DFT results

crystal	system	functional	remark	result
interstitial C near the interface of SiO2 on 4H-SiC(1-100)	1.1 Å into the amorphous SiO2 from interface 1, bonded to 1 C + 1 O at charge +2, bonded to 1 O at charge -2	hybrid DFT (HSE06)	one site in one model; includes a wider rearrangement of the stack; its rebonding leaves an atom further out short of a bond; this method missed its lab check	trap energy ET − EV for the 0/-1 transition, with respect to the a-SiO2 valence band 4.95 eV; (0/-1) charge transition level below the CBM of amorphous SiO2 2.52 eV
V_Ga near the interface of SiO2 with the (1-100) face of GaN	6.3 Å from the interface 1 plane, in GaN, coordinated to 4 N	hybrid DFT (HSE06)	one site in one model; the defect moves or rebonds away from this site; this method missed its lab check	trap energy ET − EV for the +3/0 transition, with respect to the a-SiO2 valence band 1.76 eV; (+3/0) charge transition level below the CBM of amorphous SiO2 5.72 eV